Within r2SCAN+rVV10, the reaction O-W(NtBu)2(NMe2)* + OH → O-W(NtBu)2(OH)* + NMe2 (ligand's substitution by a radical; following O-H* + W(NtBu)2(NMe2)2 → O-W(NtBu)2(NMe2)* + HNMe2; the grafted W is bonded to one O of the surface) on alpha-cristobalite SiO₂ (101) surface, single silanol coverage 4.9 /nm² (A = 1.63 nm² per surface cell) is found to have a length of the new W-O bond in the product of 1.90 Å.